Computed values

compound	case	functional	remark	result
amorphous Ga-Zn-O with Ga:Zn = 1:1	metal with a share of the trapped electrons at interstitial H (charge -1; with two electrons trapped on metals)	HSE06 ΔSCF on r2SCAN geometries	not checked against measurements; a learned potential made the glass; some sites may ionize in a larger cell; most sites include a lasting rearrangement of the glass	scatter (1σ) of the core-level Ga 2p binding-energy shift (over 38 sites where that is Ga) 0.28 eV; scatter (1σ) of the core-level Zn 2p binding-energy shift (over 27 sites where that is Zn) 0.40 eV
amorphous InGaZnO_x (In/Ga/Zn molar ratio 1/3/2)	metal atom (of those within 4 Å) whose 1s level changes most at interstitial H (charge +1)	r2SCAN ΔSCF	not checked against measurements; a learned potential made the glass; some sites include a lasting rearrangement of the glass	scatter (1σ) of the core-level Ga 2p binding-energy shift (over 15 sites where that is Ga) 0.23 eV; scatter (1σ) of the core-level In 3d binding-energy shift (over 5 sites where that is In) 0.22 eV; scatter (1σ) of the core-level Zn 2p binding-energy shift (over 15 sites where that is Zn) 0.28 eV
amorphous In-Ga oxide (In:Ga = 2:1)	metal with a share of the trapped electrons at an O vacancy holding one H (charge -1; with two electrons trapped on metals)	r2SCAN ΔSCF	not checked against measurements; a learned potential made the glass; most sites may ionize in a larger cell; some sites aren't minima in HSE06; some sites include a lasting rearrangement of the glass; most sites are probably less stable than at charge +1	scatter (1σ) of the core-level Ga 2p binding-energy shift (over 16 sites where that is Ga) 0.16 eV; scatter (1σ) of the core-level In 3d binding-energy shift (over 26 sites where that is In) 0.20 eV
amorphous In-Ga-O with In:Ga = 1:1	nearest metal to an H on metal at an O vacancy holding one H (charge -1; with two electrons trapped on metals)	HSE06 ΔSCF on r2SCAN geometries	not checked against measurements; a learned potential made the glass; some sites may ionize in a larger cell; some sites aren't minima in HSE06; some sites include a lasting rearrangement of the glass; most sites are probably less stable than at charge +1	scatter (1σ) of the core-level Ga 2p binding-energy shift (over 18 sites where that is Ga) 0.35 eV